Simulation summary

Formula  Method  Remark  Result
bulk diffusion of fluorine in bcc tungsten  RPBE  the same calculation in r2SCAN missed its lab check  diffusion activation energy Q, including any defect formation 1.14 eV
Cu diffusing along the (101̄2)[12̄10] STGB of hcp Ru  PBEsol  the same calculation in r2SCAN missed its lab check  Q along [12̄10] (formation + migration) 3.95 eV; Q along [101̄1̄] (formation + migration) 4.17 eV
GB diffusion of In in the Σ5 (210)[001] symmetric tilt GB of fcc Cu  r2SCAN  this method missed its lab check; may depend on the cell's width  Q along [001] (formation + migration) 1.38 eV; Q along [12̄0] (formation + migration) 1.38 eV; activation energy difference relative to bulk diffusion, along the easiest direction -0.31 eV; Qgb,min − Q_bulk + E_seg -1.22 eV
Mo self-diffusion along the Σ19 (116)[1-10] symmetric tilt grain boundary in bcc Mo  PBEsol  the same calculation in r2SCAN missed its lab check; may depend on the cell's width  Q along [331̄] (formation + migration) 3.04 eV; activation energy difference relative to bulk diffusion, along the easiest direction -3.14 eV
H diffusion in bulk fcc Ag  r2SCAN  this method missed its lab check  diffusion activation energy Q, including any defect formation 0.18 eV
GB diffusion of Cr in the Σ5 (310)[001] symmetric tilt GB of fcc Au  RPBE  the same calculation in r2SCAN missed its lab check; may depend on the cell's width  Q along [001] (formation + migration) 0.72 eV
Ge diffusion in the fcc Al matrix, away from grain boundaries  PBEsol  the same calculation in r2SCAN missed its lab check  diffusion activation energy Q, including any defect formation 1.29 eV
O diffusion in the fcc Rh matrix, away from grain boundaries  RPBE  the same calculation in r2SCAN missed its lab check  diffusion activation energy Q, including any defect formation 1.33 eV